First-principles data

Task: estimate the DFT-r2SCAN result for R3m-phase InGaZnO₄ doped on the Ga site at Tl/(Tl + Ga) = 25 at.% (3.1×10²¹ Tl atoms/cm³) (crystal with Ga and Zn in separate layers, periodic array of neutral dopants, at the undoped r2SCAN lattice, site symmetry 3m) (remark: not checked against measurements).
Answer: mean nearest-neighbor distance of Tl 2.119 Å, shortest nearest-neighbor distance of Tl 2.100 Å, longest nearest-neighbor distance of Tl 2.159 Å, displacement of Tl from the lattice site 0.06 Å and mean nearest-neighbor distance of the replaced atom in the undoped host 1.932 Å